r2SCAN on HSE06 geometries run on 4H-SiC in P63mc, N on C's site next to a vacancy of Si, 4H polytype, charge -1, spin 1, on the hexagonal site of C and the quasi-cubic site of Si, about Cs symmetry, nucleus: C with 4 Si at 1.87 to 1.90 Å, 2.95 Å from the atom with the most spin, mean of 2 alike finished: Voronoi atomic spin population ρ = 0.046 electrons
HISS run on Si, substitutional molybdenum impurity, net spin 2 μB at charge 0 and 1 μB at charge -1 (remark: one charge would lose its carrier to a band; such barriers missed their lab check, and real ones can be far lower) finished: classical barrier for electron capture at charge state 0 (configuration-coordinate diagram) = 0.03 eV, ΔE_b for e⁻ capture (Marcus), initial charge state 0 = 0.03 eV
PBEsol (partly with r2SCAN force constants) + T-matrix and Boltzmann transport run on MgO, magnesium-site strontium, neutral, 1e20 defects/cm³ (remark: the same calculation in r2SCAN missed its lab check) finished: lattice thermal conductivity suppression (1 − κ_L/κ_L,0) at 300 K = 28 %, additional thermal resistivity at 300 K = 7.0 m K/kW
rev-vdW-DF2//r2SCAN+rVV10 run on hydroxylated monoclinic HfO₂(-111) (2.3 terminal OH and 2.3 bridging OH per nm²) with adsorbed CF₃COOH, coverage 0.76 per nm², reacted: split into C2O2F3 (on Hf) and H (on O), 1 O-H bond opened (remark: not checked against measurements; other products may be lower) finished: energy of reactive adsorption from the gas phase, negative for exothermic adsorption = -2.33 eV
r2SCAN ΔSCF on r2SCAN+rVV10 geometries run on bare monoclinic ZrO2(-111), Cl atom (in ClMoO2; bonded to Mo) of the adsorbed product of the step MoO2Cl2 → MoO2Cl* + Cl*, coverage 0.75 per nm² (remark: not checked against measurements; the product may have lower forms) finished: Cl 2p3/2 binding energy shift relative to Cl bonded to Mo in gas-phase MoO₂Cl₂ = -1.88 eV, Cl 2p3/2 CLS in the initial-state approximation, relative to Cl bonded to Mo in isolated MoO₂Cl₂ molecules = -0.52 eV, Cl 2p3/2 BE shift due to final-state effects, referenced to Cl bound to Mo in MoO₂Cl₂ vapor = -1.36 eV
r2SCAN+rVV10 run on Ir(111) surface with a 1/4 ML (2×2) oxygen overlayer in fcc hollow sites, Cl atom (in Cl5W; bonded to W; Cl-W 2.32 Å) of reacted WCl6 (split into Cl5W (on Ir and O) and Cl (on Ir)), coverage 0.98 per nm² (remark: other products may be lower) finished: height h above the top non-H atom of the adsorbate-free slab = 3.9 Å
r2SCAN run on NiSi₂ in No. 225, isolated 1.55 nm thick (111) slab, 15 atomic layers, both faces Si-terminated and cut 0.78 Å above the next Ni layer, 300 K, current along [10-1] (remark: not checked against measurements) finished: G_ball/W (ΔE_F = -0.2 eV) = 7.20 G₀/nm, G_ball/W (ΔE_F = -0.1 eV) = 7.99 G₀/nm, G_ball/W (ΔE_F = +0.1 eV) = 10.4 G₀/nm, G_ball/W (ΔE_F = +0.2 eV) = 9.87 G₀/nm
PBE0-D3(BJ) on r2SCAN+rVV10 geometries run on Zr₂Al₂O₇ glass, reaction Zr-O + H2O → Zr-OH + H-O of one molecule with one Zr-O bond, at one 2.18 Å bond picked for a low transition state, with the attacked Zr bonded to 6 O, and the leaving O to 3 Zr at angles of 104° and 133° to the bond (remark: a learned potential made the glass; the attacked bond doesn't fully break; a higher saddle may lie on the way) finished: calculated zone-centre energy gap of the cell at the reaction's saddle point = 5.90 eV
harmonic transition-state theory on r2SCAN+rVV10//rev-vdW-DF2 run on the reaction N2H4* + O* → NH2NH* + OH* on Mo(110) precovered with 10.7 O per nm², 1.12 nm² cell (remark: the same calculation in rev-vdW-DF2 missed its lab check on clean surfaces' barriers; the layer has a lower arrangement that the search missed; the layer rearranges into a higher form than its reference, and a lower one may exist) finished: log₁₀(k_1/s⁻¹), forward step, per site with θ = 1 for each adsorbed reactant, T = 200 °C = -0.3, log₁₀(k_1/s⁻¹), forward step, per site with θ = 1 for each adsorbed reactant, T = 300 °C = 1.9, log₁₀(k_1/s⁻¹), forward step, per site with θ = 1 for each adsorbed reactant, T = 400 °C = 3.5, log10 of the backward rate constant in site⁻¹ s⁻¹ at 300 °C and unit coverages = -0.7
r2SCAN with HSE06 band edges run on HfSiO4 in I41/amd, interstitial Mo (remark: a lower state may be missing; less sure for a partly filled d or f shell; the host's gap may be too narrow) finished: (+/2+) level relative to the valence band maximum = 4.11 eV, (+/2+) level's depth below the conduction band minimum = 3.13 eV, (0/+) level relative to the valence band maximum = 4.92 eV, (0/+) level's depth below the conduction band minimum = 2.32 eV, (2-/0) level relative to the valence band maximum = 5.58 eV, (2-/0) level's depth below the conduction band minimum = 1.67 eV
PBEsol ΔSCF on HSE06 geometries run on amorphous Al₂O₃/amorphous SiO₂ heterostructure, O atom (bonded to 3 Al at 1.79 to 1.90 Å; 3.4 Å from the defect's centre; 3.8 Å into the amorphous Al2O3 from the interface) at an O vacancy (charge +2; 4.4 Å into the amorphous Al2O3 from the interface) in a stack (remark: atoms' shifts narrowly missed their lab check; one small model of the interface; includes a wider rearrangement of the stack) finished: defect-induced shift in the O 1s binding energy of the same atom = 1.04 eV, O 1s initial-state shift referenced to the same atom without the defect = 0.97 eV, ΔE_B^final(O 1s), screening term only, vs. the same atom without the defect = 0.07 eV
transition-state theory on r2SCAN+rVV10 run on amorphous HfAl2O5, reaction Al-O + H2O → Al-OH + H-O of one molecule with one Al-O bond, at one 1.77 Å bond picked as typical, with the attacked Al bonded to 4 O, and the leaving O to 2 Al and 1 Hf at angles of 113° and 142° to the bond (remark: not checked against measurements; a learned potential made the glass; other bonds change too; may be several orders of magnitude too high; the search is unsure in glasses with a metal; includes the molecule's move from another atom, where it may react more easily; rough, as the saddle's unstable mode wasn't resolved; the attacked bond doesn't fully break; a higher saddle may lie on the way; no tunnelling or back reaction) finished: log10 rate coefficient (s⁻¹, molecule already at the bond, 25 °C) = -0.5
HSE06 run on polar Pca2₁ HfO₂ containing Sc on 18.8% of cation sites together with compensating O-site vacancies on 4.69% of O sites, stress-free, one quasi-random Hf26Sc6O61 cell, single domain, axis 1 the long one and 3 along the polarization as counted from fluorite (remark: not checked against measurements; the polar phase is strongly distorted; a more distorted form of the stress-free polar phase is lower; functionals disagree widely) finished: piezoelectric charge constant d33 = 1.5 pm/V, substrate-clamped piezoelectric response d33,f along c = 0.60 pm/V
optB88-vdW//rev-vdW-DF2 run on CH₃CHO* → CH₃CO* + H* step on ruthenium/silicon-terminated CsCl-type RuSi(110) (remark: the same calculation in rev-vdW-DF2 missed its lab check) finished: E_a from the adsorbed reactant = 0.55 eV, apparent activation energy relative to the gas-phase reactant = -0.30 eV
rev-vdW-DF2 run on OH-terminated α-Al₂O₃(0001) with 15.3 bridging OH nm⁻², band of the antisymmetric C-H stretch of CH3 bonded to Si (6 modes per cell) at the reacting site after the step O-H* + SiMe3(NMe2) → O-SiMe3* + HNMe2, 1.4 nm² cell (remark: the product may have lower forms) finished: mean length of the bonds involved in the stretch = 1.103 Å
RPBE run on Ru in No. 194, in hydrostatic tension (remark: past the first instability in r2SCAN) finished: mean stress σ_m in hydrostatic tension at 10% mean normal strain = 40.9 GPa, mean stress σ_m in hydrostatic tension at 12% mean normal strain = 42.2 GPa, mean stress σ_m in hydrostatic tension at 14% mean normal strain = 42.4 GPa, mean stress σ_m in hydrostatic tension at 16% mean normal strain = 41.8 GPa, mean stress σ_m in hydrostatic tension at 18% mean normal strain = 40.5 GPa
r2SCAN run on low-density amorphous InGaZnO₄ (5.53 g/cm³), O atom (bonded to 2 In and 2 Zn; 3.11 Å from the defect) at interstitial H (charge -1; as a hydroxyl; nearest metals In at 2.5 Å, In at 2.7 Å, Zn at 2.7 Å, In at 2.7 Å and In at 2.9 Å) (remark: such values missed their lab check; a learned potential made the glass; metals trap two of the electrons, and in HSE06 such forms are almost never as stable as charge +1; includes a lasting rearrangement of the glass; the sign means little, as η is near 1) finished: C_Q (e²qQ/h) of ¹⁷O = 2.31 MHz, η_Q = 0.95
r2SCAN run on TiN (111) surface in No. 225, 17.1 Å slab, with a stepped cut in a cell of 5.98 × 5.98 Å at 60° (remark: r2SCAN probably overstates the clean faces' magnetism) finished: WF (the lower of its 2 distinct values) = 1.99 eV, WF (the higher of its 2 distinct values) = 4.51 eV
HSE06 on r2SCAN geometries run on amorphous In-Ga-Zn-O (In:Ga:Zn = 1:2:1), H atom (neighbours Ga at 1.60 Å (which has 4 O); nearest O at 2.57 and 2.58 Å) at interstitial H (charge -1; as H on metal; nearest metals Ga at 1.6 Å, Ga at 2.4 Å, Ga at 2.7 Å, Ga at 2.8 Å and Zn at 3.4 Å) (remark: such values missed their lab check, which had only other elements; a learned potential made the glass; usually not the lowest form at this charge) finished: ²H NMR quadrupolar coupling parameter C_Q = 0.065 MHz, η_Q = 0.10
ωB97X-D3(BJ) run on gaseous TiHCl3⁻, doublet, anion of: trichlorohydridotitanium finished: largest angle subtended at Ti by Cl and H = 108 °
ωB97M-V//ωB97X-D3(BJ) run on reactant complex of the gas-phase abstraction MoHCp(CO)3 + H → MoCp(CO)3 + H2, doublet (remark: not checked against measurements) finished: H_rel (298 K, separated reactants as zero) = 0.7 kJ mol⁻¹
r2SCAN run on β-Si₃N₄, nitrogen-site antimony, on the N site with 3 Si neighbours at a mean 1.74 Å, net spin 1 μB at charge -3 and 0 μB at charge -4 (remark: it has rearranged away from the named sites; one charge is never the lowest (negative U); an unsure charge correction; such barriers missed their lab check, and real ones can be far lower) finished: classical barrier for electron capture at charge state -3 (configuration-coordinate diagram) = 0.03 eV, ΔE_b for e⁻ capture (Marcus), initial charge state -3 = 0.03 eV
binary-encounter-Bethe (BEB) theory on Hartree-Fock orbitals with an ωB97M-V threshold run on gaseous InCl2Br, name: bromodichloroindium (remark: not checked against measurements) finished: total electron ionization cross section at 12 eV = 0.116 Å², total electron ionization cross section at 15 eV = 1.75 Å², total electron ionization cross section at 20 eV = 5.12 Å², total electron ionization cross section at 30 eV = 9.19 Å², total electron ionization cross section at 50 eV = 12.5 Å², total electron ionization cross section at 70 eV = 13.1 Å²
RPBE run on a 5-atom W cluster on Pt(111), lowest form found, unreacted with the surface (remark: the same calculation in r2SCAN+rVV10 missed its lab check; rests on an intact structure that is metastable against reacting with the surface) finished: per-atom dissociation energy of the supported cluster into isolated adatoms = 0.32 eV, binding energy of one atom to the rest of the adsorbed cluster, relative to an isolated adatom (positive if bound) = 0.37 eV, E_form per atom (vs. bulk metal) = 1.44 eV, average binding energy per atom of the supported cluster, free-atom reference (positive = bound) = 6.21 eV, ΔE of fission into supported clusters of size 3 and 2 = 1.25 eV